DFT results

Q: What does PBEsol+SOC give for Te substituting for Cl (Te_Cl) in monoclinic CdC4N2H4Cl2 in C2/m, #12 (1 out of 4) (remark: doubtful: the moment doesn't fit the electron count, so bands are partly filled on this k-mesh)?
A: The total magnetic moment per cell is 0.699 Bohr magnetons, the largest local magnetic moment (spin contribution) is 0.335 Bohr magnetons and the largest absolute orbital contribution to an atom's magnetic moment is 0.041 Bohr magnetons.

Task: estimate the WC result for Bi substituting for Mn (Bi_Mn) in A-site-ordered perovskite Mn4Cu3CaO12 (1 out of 8).
Answer: total magnetic moment per cell 15.97 Bohr magnetons and largest local magnetic moment (spin contribution) 2.568 Bohr magnetons